First-principles data

1. Cs2LaLuS4 (space group P-3m1): HSE06 theoretical largest Eg near the Fermi energy 3.141 eV, theoretical gap between the highest occupied and lowest unoccupied levels 3.141 eV
2. VCuAl (space group P4/nmm, #129), (001) slab, thickness t = 8.4 Å: r²SCAN electron work function 4.48 eV